Calculated properties

r²SCAN+rVV10 run on NdPbSb3 [C2/m, #12] finished: crystal density = 7.89 g/cc, formation energy ΔEcp relative to the most competing phases = 40 meV/atom, total density of states (TDOS) at EF = 0.34 per eV per atom
r²SCAN+rVV10 run on Mn2PtGa2 [Cmmm, #65] finished: crystal density = 10.20 g/cc, formation energy ΔEcp relative to the most competing phases = 60 meV/atom, atomization energy per atom = 4.26 eV per atom, total density of states (TDOS) at EF = 0.38 per eV per atom
r²SCAN run on ScGeTe [P4/nmm, #129] finished: ΔEf = -0.86 eV per atom
r²SCAN+U run on ZrV2O7 [P6_3/mmc, #194] finished: cell volume per atom = 19.8 Å3/atom
r²SCAN+U run on Rb3Co3F14 [P-1, #2] (remark: the magnetic order is undecided) finished: largest local moment = 3.04 μ_B, saturation magnetization = 0.23 T, energy gain of the FM state over the most stable alternative spin configuration = 0.0 meV per magnetic atom
r²SCAN+U run on MnCr2O8 [P-1, #2] finished: computed band gap = 1.73 eV
r²SCAN+rVV10 run on RbBr3 [I4/mcm] finished: crystal density = 3.78 g/cc, formation energy ΔEcp relative to the most competing phases = 42 meV/atom, atomization energy per atom = 2.34 eV per atom
r²SCAN+rVV10 run on Y2Pd3Te3 [Imm2, #44] finished: cell volume per atom = 25.4 Å3/atom